First-principles data

r2SCAN+rVV10 predicts that polar orthorhombic (Pca21) Hf0.75Zr0.25O2 with Ti on 6.25% of the cation sites (stress-free, one quasi-random Hf23Zr7Ti2O64 cell) has an effective coordination number of Ti of 6.0, a mean bond length of Ti of 2.022 Å, an effective coordination number of Hf of 6.8, a mean bond length of Hf of 2.130 Å, an effective coordination number of Zr of 6.8 and a mean bond length of Zr of 2.141 Å.